Calculated properties

Crystal, Symmetry, Method, Result
orthorhombic Rb₂LiBrF₆, Pmmn, DFT-r2SCAN, electron band mass 1.80 m0
tetragonal Ti₃Rh₂Pd, P4/mmm, DFT-r2SCAN, ΔEf -0.71 eV/atom
monoclinic AgZn₄Ga, C2/c, DFT-r2SCAN, "abs. cross section per particle volume (small sphere in water, 400–700 nm) 5.8 μm²/μm³; abs. cross section per particle volume (small sphere in water, 700–1350 nm) 1.9 μm²/μm³"
monoclinic Tl₂Re₃S₆, C2/c, DFT-r2SCAN, electron DOS mass mde 2.6 m0; 300 K effective density of conduction-band states NC 1.1e+20 cm⁻³; energy difference between the first and second conduction bands 0.04 eV; effective mass (holes) 0.85 m0; mdh* 0.82 m0; hole effective density of states (Nv) at 300 K 1.9e+19 cm⁻³
triclinic C₁₄H₁₆N₆NiO₄S₂, P1̄, r2SCAN+rVV10, main component Vzz of the EFG tensor at Ni 3.05 ×10²¹ V/m²; (Vxx − Vyy)/Vzz at the Ni site 0.19; magnitude of the Ni quadrupole coupling constant 11.9 MHz; frequency of the uppermost Ni NQR line 6.00 MHz; main component Vzz of the EFG tensor at S 21.7 ×10²¹ V/m²; (Vxx − Vyy)/Vzz at the S site 0.09
tetragonal K₂MnBr₄Cl₂, I4/mmm, r2SCAN+U+rVV10, n(K 3p) per atom summed over filled states 6.0; occupied K 3p band centre relative to the VBM -12.32 eV; n(Mn 3d) per atom summed over filled states 5.1; occupied Mn 3d band centre relative to the VBM -4.23 eV; n(Br 4p) per atom summed over filled states 5.4; occupied Br 4p band centre relative to the VBM -1.76 eV
hexagonal Ti₆PtBi₂, P6̄2m, DFT-r2SCAN, main component Vzz of the EFG tensor at Bi 14.4 ×10²¹ V/m²; (Vxx − Vyy)/Vzz at the Bi site 0.15; magnitude of the Bi quadrupole coupling constant 147 MHz; frequency of the uppermost Bi NQR line 24.5 MHz
monoclinic CaZrGe₂O₇, C2, DFT-r2SCAN, magnitude of the Zr quadrupole coupling constant 26.3 MHz; frequency of the uppermost Zr NQR line 7.28 MHz; main component Vzz of the EFG tensor at Ge 5.18 ×10²¹ V/m²; (Vxx − Vyy)/Vzz at the Ge site 0.69; magnitude of the Ge quadrupole coupling constant 24.5 MHz; frequency of the uppermost Ge NQR line 3.93 MHz
CsRbNaSb, P-3m1, r2SCAN+rVV10, mean atomic volume 42.4 Å³/atom
orthorhombic ScNbIr₂Bi₂, Pmn2₁, DFT-r2SCAN, ΔEf -0.59 eV/atom
orthorhombic La₂YGa₄, Immm, DFT-r2SCAN, average partial charge on lanthanum by Bader partitioning 1.19 e; average partial charge on yttrium by Bader partitioning 1.67 e; average partial charge on gallium by Bader partitioning -1.01 e
trigonal CaAgMoCl₆, P3̄1c, r2SCAN+U+rVV10, ΔEf -1.61 eV/atom
YRu2, P63/mmc, DFT-r2SCAN, "hyperbolic bandwidth 0.00 eV; mean ε2 over 800–2500 nm (interband only, no Drude term) 54"
Zn3(AsO4)2·4H2O, P-1, DFT-r2SCAN, electron DOS mass mde 0.43 m0; 300 K effective density of conduction-band states NC 7.1e+18 cm⁻³; energy difference between the first and second conduction bands 2.34 eV; effective mass (holes) 6.2 m0; mdh* 11 m0; hole effective density of states (Nv) at 300 K 9.4e+20 cm⁻³
tetragonal TiAl₈, I4/mmm, DFT-r2SCAN, elastic modulus c11 120 GPa; elastic modulus c12 76.0 GPa; elastic modulus c13 90.0 GPa; elastic modulus c33 137 GPa; elastic modulus c44 34.8 GPa; elastic modulus c66 12.3 GPa
orthorhombic La₂RhGe₃, Fmmm, DFT-r2SCAN, absorptive part of the interband relative permittivity at 3 eV 14; absorptive part of the interband relative permittivity at 5 eV 9.7